First-principles data

r2SCAN+rVV10 run on hydroxylated m-HfO2(-111) with 2.3 terminal and 2.3 bridging OH groups per nm², band of the Hf-O stretch of OH bonded to two Hf (the lower in wavenumber of 2 such; one mode per cell) at the reacting site after the step O-H* + HfBr4 → O-HfBr3* + HBr, in-plane cell area of 1.3 nm² (remark: not checked against measurements; the product may have lower forms; less sure, as it couples to atoms that were held) finished: IR intensity per cell from the dynamic dipole normal to the surface = 6.0 km/mol
r2SCAN molecular dynamics run on reconstructed β-Si3N4(0001) without any termination, one impact of a neutral 25 eV O atom, along the surface normal, targeted 0.1 Å off the highest Si atom, path 0.10 Å from Si (0.6 Å below the top) and 1.66 Å from N (at the top), 0 K slab, depth zero at the host's highest atom, positive downward (remark: one trajectory, not a mean) finished: kinetic energy of the substrate at t = 0.5 fs = 0.00 eV, kinetic energy of the substrate at t = 4.1 fs = 0.00 eV, kinetic energy of the substrate at t = 7.7 fs = 0.02 eV, kinetic energy of the substrate at t = 11.3 fs = 0.10 eV, kinetic energy of the substrate at t = 14.9 fs = 4.65 eV, kinetic energy of the substrate at t = 18.8 fs = 18.29 eV
PBEsol on rescaled r2SCAN geometries run on Al in Fm-3m, Ti-B pair (Ti on Al's site and interstitial B), 108-site supercell (remark: not checked against measurements; the interaction reaches far, so further shells and periodic images may matter) finished: E_b of the most stable configuration found (E_b > 0 for attraction) = 0.297 eV
rev-vdW-DF2 run on dissociation of adsorbed CH3CHCH into adsorbed CH3CCH and H on the Al/Ru-terminated RuAl(110) surface (remark: the saddle is mainly another motion than the bond's breaking) finished: carbon-hydrogen distance in the activated complex (bond being broken) = 1.17 Å, rigid-slab imaginary frequency at the first-order saddle point, given as a positive number = 95 cm⁻¹, net Bader charge on the adsorbate in the activated complex = -0.92 e, zero-point vibrational energy correction to the forward reaction barrier = -0.05 eV
r2SCAN+rVV10 run on OH-terminated α-cristobalite SiO2(101) with 4.9 OH nm⁻² as single silanols, reaction O-SiHCl2* + H2 → O-SiH2Cl* + HCl (co-reactant's ligand exchange; following O-H* + SiHCl3 → O-SiHCl2* + HCl; the grafted Si is bonded to one O of the surface), in-plane supercell area of 1.63 nm² finished: slab HOMO energy vs. vacuum after reaction (any gas-phase product removed) = -7.75 eV, energy of the slab's lowest unoccupied state relative to the vacuum level after reaction and removal of any gas-phase product = -1.41 eV, Δμ_z per cell (z outward, surface after the step minus surface before, any gaseous product removed) = 0.01 e Å
HSE06 on r2SCAN geometries run on amorphous ternary oxide containing gallium and zinc in a mole ratio of 2 to 1, Zn atom (bonded to 4 O at 1.94 to 2.07 Å), melt-quench model no. 4, without defects (remark: such values missed their lab check; a learned potential made the glass) finished: C_Q(⁶⁷Zn) = 25.6 MHz
HSE06 hybrid DFT run on a Si vacancy near the interface of SiO2 on 4H-SiC(11-20), 3.8 Å into the 4H-SiC from interface 1, at a site bonded to 4 C (remark: one site in one model; the defect moves or rebonds away from this site; this method missed its lab check) finished: vertical charge transition level (charge +1 to 0) above the valence-band maximum of 4H-SiC = 2.58 eV, ionic relaxation energy in charge state 0 after a vertical transition from charge state +1 = 0.55 eV, vertical charge transition level (charge 0 to +1) above the valence-band maximum of 4H-SiC = 1.46 eV, ionic relaxation energy in charge state +1 after a vertical transition from charge state 0 = 0.57 eV, ΔQ (+1/0) = 1.9 amu^½ Å
r2SCAN with a full core hole run on amorphous ternary oxide containing gallium and zinc in a mole ratio of 1 to 1, O atom (neighbours Ga at 1.81 Å (which has 4 O), Zn at 1.87 Å (3 O), Zn at 1.93 Å (4 O); 3.08 Å from the defect) at an O vacancy (charge +2; the missing O was bonded to 3 Ga; nearest metals Ga at 1.8 Å, Ga at 2.2 Å, Ga at 2.5 Å, Zn at 2.9 Å and Zn at 3.8 Å), 1 eV line broadening, absolute energy scale set by the measured peak of ZnO (remark: such values missed their lab check; a learned potential made the glass; includes a lasting rearrangement of the glass) finished: X-ray absorption onset E_onset at the O K edge (0.25 Mb criterion) = 532.42 eV, center of gravity of the O K-edge absorption from 528 to 548 eV = 538.83 eV, O K-edge NEXAFS peak position (1st of 3) = 533.9 eV, O K-edge XAS peak position (peak 2 of 3) = 535.6 eV, photon energy at the 3rd of 3 O K-edge absorption maxima = 542.9 eV
r2SCAN molecular dynamics run on uncovered Ru(0001) substrate, one impact of a neutral 35 eV Ar atom, normal incidence, impact parameter 0.77 Å to a topmost Ru and 1.30 Å to a second Ru 2.0 Å below the top, T = 0 K (remark: one trajectory, not a mean) finished: final kinetic energy of the remaining atoms after 159 fs = 7.07 eV, increase in potential energy at the end of the 159 fs run = 11.40 eV, final energy loss to the surrounding solid through damping after 159 fs = 1.79 eV
r2SCAN meta-GGA run on amorphous In-Zn oxide (In:Zn = 1:5), Zn atom (bonded to 4 O at 1.92 to 1.99 Å), defect-free, quenched sample 3 (remark: such values missed their lab check; a learned potential made the glass) finished: C_Q(⁶⁷Zn) = -9.5 MHz, quadrupole asymmetry parameter η = 0.67
r2SCAN+rVV10 run on anatase TiO2 co-doped with 1 Nd and 1 Ta on Ti sites per 8 formula units, minimum-energy configuration among those examined, symmetry P1, at zero applied stress, ideal anatase axes ordered a ≤ b (remark: this method missed its lab check; the cell is polar, so this may be a frozen ferroelectric's response) finished: ω_soft (E ∥ a) = 138 cm⁻¹, fraction of the a-axis ionic permittivity due to the soft mode = 0.10, fractional soft-mode contribution to ε_ion along b = 0.14, proportion of the ionic dielectric response along c arising from the soft phonon = 0.10
HSE06 on r2SCAN geometries run on amorphous Ga-Zn oxide (Ga:Zn = 1:5), Zn atom (bonded to 4 O at 1.90 to 2.14 Å), defect-free, quenched sample 6 (remark: such values missed their lab check; a learned potential made the glass) finished: C_Q(⁶⁷Zn) = 25.3 MHz
DFT (PBEsol) run on ZrB2 (zirconium diboride) in P6/mmm, no. 191, AlB2-type, uniaxial tension along [2-1-10], other stress components relaxed (remark: not checked against measurements; in r2SCAN an instability sets in before the peak) finished: engineering strain at the peak of the tensile stress–strain curve = 27.5 %
HSE06 (partly with r2SCAN force constants) + T-matrix and Boltzmann transport run on corundum-type gallia, Ga-site Cu (Cu_Ga), neutral defect with 2 unpaired electrons, concentration 1 × 10²⁰ cm⁻³, directionally averaged (remark: the same calculation in r2SCAN missed its lab check; leaves out scattering by the defect's spin or reorientation) finished: 300 K lattice thermal conductivity with phonon MFPs boundary-limited to 20 nm = 5.62 W m-1 K-1, 300 K lattice thermal conductivity with phonon MFPs boundary-limited to 100 nm = 8.55 W m-1 K-1, 300 K lattice thermal conductivity with phonon MFPs boundary-limited to 1000 nm = 12.4 W m-1 K-1
PBEsol on r2SCAN geometries run on TaN (tantalum mononitride) in P-62m, no. 189, Ta-site Mg (Mg_Ta), lowest-energy inequivalent site (remark: not checked against measurements; may not be converged with the cell's size) finished: dissolution energy of Mg with elemental bulk Mg and Ta as reference states = 0.67 eV
DFT-LDA run on polar orthorhombic (Pca21) ZrO2 with Gd on 12.5% of the cation sites and compensating vacancies on 3.12% of the O sites, epitaxially strained to the (001) plane of the polar phase at +2% biaxial strain, in its own lowest-energy orientation, single Zr28Gd4O62 SQS (remark: not checked against measurements) finished: pseudocubic short-axis length = 5.002 Å, middle pseudocubic lattice parameter = 5.166 Å, longest pseudocubic lattice constant = 5.333 Å
binary-encounter-Bethe (BEB) theory on G0W0 levels//ωB97X-D3(BJ) run on gaseous GaCl(OH)2, name: chlorodihydroxogallium (remark: not checked against measurements) finished: total electron-impact ionization cross section at 15 eV = 0.937 Å², total electron-impact ionization cross section at 20 eV = 3.00 Å², total electron-impact ionization cross section at 30 eV = 5.96 Å², total electron-impact ionization cross section at 50 eV = 8.75 Å², total electron-impact ionization cross section at 70 eV = 9.60 Å², total electron-impact ionization cross section at 100 eV = 9.70 Å²
r2SCAN on HSE06 geometries run on HfZrO4 (HZO) in Pc, no. 7, Ga–H defect pair (Ga_Hf–H_i), polar orthorhombic phase, Hf and Zr in alternate (001) planes, charge -1, spin 1/2, about C1 symmetry, nucleus: O with 1 Ga at 1.99 Å, 2 Zr at 2.17 to 2.21 Å and 1 Hf at 2.23 Å, 1.99 Å from the atom with the most spin (remark: this charge is never the stable one; in a test radical the isotropic part was over 25% off the all-electron value) finished: ¹⁷O Fermi contact term = -69.9 MHz, uniaxial hyperfine constant b of the oxygen-17 nucleus (A∥ = a + 2b) = -8.77 MHz
PBEsol ΔSCF on r2SCAN+rVV10 geometries run on hydroxyl-covered hexagonal La2O3(0001) bearing 10.0 OH groups per square nanometer, surface O atom (bonded to 3 La, and to Al of the adsorbate; 0.7 Å below the adsorbate-free surface's top heavy atom) beside the adsorbed product of the step O-AlMe(OiPr)* + H2O → O-Al(OH)(OiPr)* + CH4 (earlier: AlMe2(OiPr) monomer binds at O-H and loses Me as CH4), surface coverage 0.83 nm⁻² (remark: its lab check passed, but had no case like this; one of several forms of this termination; the surface is metastable, as it has a lower form; the substrate's O line converged slowly; the product may have lower forms; a little less sure, as it converged slowly) finished: O 1s core-level shift with respect to the substrate line = 0.78 eV
r2SCAN meta-GGA run on TiC in Fm-3m, dissolved Li, rich limits set by the pure elements or spontaneous vacancies, ignoring other compounds (remark: not checked against measurements) finished: equilibrium activation energy for diffusion by the interstitial mechanism, relative to its most stable site (Ti-rich limit) = 1.56 eV, equilibrium activation energy for diffusion by the interstitial mechanism, relative to its most stable site (C-rich limit) = 1.56 eV
r2SCAN on HSE06 geometries run on cubic yttrium(III) oxide, Ge–N defect pair (Ge_Y–N_O), charge +1, spin 1/2, on the Y site with 6 O at a mean 2.28 Å, about C1 symmetry, nucleus: O with 4 Y at 2.22 to 2.36 Å, 3.16 Å from the atom with the most spin finished: nuclear quadrupole coupling constant of ¹⁷O = 0.98 MHz, integrated spin magnetization in the atom's Voronoi volume = 0.021 electrons
r2SCAN+rVV10 run on wz-Al0.67Sc0.33N with a cation-site Y concentration of 16.7%, uniform switching path through layered-hexagonal, (0001) film, ε_biax = +1%, one quasirandom Al24Sc16Y8N48 cell finished: P_sp (half the switching charge along c) = 81.4 μC cm⁻², mean anion displacement relative to the cations = 0.823 Å, effective charge per anion over the polarization reversal path = -3.12 e
r2SCAN+rVV10//rev-vdW-DF2 run on scission of surface-bound CCC into surface-bound C2 and a carbon adatom on the Co/Si termination of CoSi2(110) (remark: the same calculation in rev-vdW-DF2 missed its lab check) finished: E_a from the adsorbed reactant = 1.87 eV
LAK ΔSCF on r2SCAN geometries run on amorphous In-Zn oxide (In:Zn = 1:2), O atom (neighbours Zn at 1.99 Å (which has 4 O), In at 2.09 Å (6 O), In at 2.11 Å (5 O), In at 2.43 Å (6 O)), defect-free, quenched sample 7 (remark: not checked against measurements; a learned potential made the glass) finished: ΔBE(O 1s) relative to the O mean in the defect-free film = -0.18 eV
HSE06 on r2SCAN geometries run on amorphous InGaZnO4, O atom (bonded to 2 In and 2 Zn; 3.30 Å from the defect) at interstitial H (charge +1; as a hydroxyl; nearest metals In at 2.5 Å, Zn at 2.5 Å, Zn at 2.5 Å, Ga at 2.8 Å and Zn at 3.1 Å) (remark: such values missed their lab check; a learned potential made the glass) finished: ¹⁷O quadrupolar coupling constant C_Q = 3.32 MHz
CCSD(T)//ωB97X-D3(BJ) run on the gas-phase dissociative electron attachment e⁻ + TiF4(NCMe) → TiF3(NCMe) + F⁻, NCMe: acetonitrile (remark: not checked against measurements; some of this molecule's thresholds have a large triples correction) finished: thermodynamic threshold energy at 0 K = 2.11 eV
r2SCAN meta-GGA run on GaAs (gallium(III) arsenide) in F-43m, no. 216, C substituting for As at the As core of an intrinsic (vacancy-type) Frank partial, (111) stacking fault bounded by a 1/3⟨111⟩ partial running along ⟨110⟩, minimum-energy core found, linear defect density 1 per 16.0 Å finished: distance between carbon and its closest atom in the bulk, charge -1 = 2.04 Å, Löwdin atomic charge on C in the bulk (q = -1) = -0.75 e
r2SCAN molecular dynamics run on WSe2 (tungsten diselenide), primary Se recoil, 2H, 3-fold W-coordinated, 150 atoms at 0 K, r2SCAN+rVV10 cell, knock-on direction ~3° off [0001], 47° off a bond direction, 0.2 Å miss distance to the Se atom 3.3 Å downstream (remark: not checked against measurements; run without spin, though a magnetic state lies lower) finished: stored energy of the relaxed damage for a recoil energy of 42.8 eV = 8.15 eV
r2SCAN+rVV10 run on metal–ferroelectric–metal stack (P4mm PbZr0.5Ti0.5O3 (001) film, TiC (001) electrodes, short-circuited), 16 cation planes thick, ending in (Zr,Ti)O2 below and PbO above, ordered alloy, rock-salt TiC strained to fit the film, abrupt single-domain model, polarized toward the top interface, at the interface that the polarization points toward (remark: not checked against measurements; the electrode is strained by up to 7.7%) finished: number of contacts from film O to electrode Ti, normalized by interface area = 3.1 per nm², shortest contact distance between film O and electrode Ti atoms = 2.05 Å, mean contact distance between the film's oxygen and the electrode's titanium atoms = 2.05 Å, number of contacts from film Pb to electrode C, normalized by interface area = 6.3 per nm², shortest contact distance between film Pb and electrode C atoms = 2.65 Å, mean contact distance between the film's lead and the electrode's carbon atoms = 2.65 Å
PBE0-D3(BJ)//ωB97X-D3(BJ) run on the gas-phase oxidative addition Ru(CH2CHCHCH2)(CO)2 + CH3OH → RuH(CH2CHCHCH2)(CH3O)(CO)2 (remark: the same calculation in ωB97M-V missed its lab check on transition metals' reaction enthalpies; a species has a lower, rearranged form) finished: ΔH of reaction at 298 K = 13.4 kJ mol⁻¹
r2SCAN on HSE06 geometries run on sapphire (aluminium oxide), C–F defect pair (C_O–F_O), charge +1, spin 1, about C1 symmetry, nucleus: Al with 5 O at 1.85 to 1.99 Å and 1 C at 1.97 Å, 1.97 Å from the atom with the most spin (remark: the ground state is unsure; the isotropic part lacks core polarization) finished: a_iso(²⁷Al) = 6.93 MHz, ²⁷Al anisotropic hyperfine constant b (A∥ = a + 2b) = 3.90 MHz
HSE06 hybrid DFT run on an O vacancy near the interface of orthorhombic HfO2(100) on amorphous Al2O3, 1.3 Å into the amorphous Al2O3 from interface 1, at a site bonded to 3 Al (remark: one site in one model; a metastable level; this method missed its lab check) finished: (+1/0) charge transition level above the VBM of orthorhombic HfO2 = 3.32 eV, (+1/0) defect level below E_C of o-HfO2 = 2.71 eV, defect level (+1/0) above E_V of a-Al2O3 = 2.95 eV, E_C − E_t (+1/0, a-Al2O3) = 2.49 eV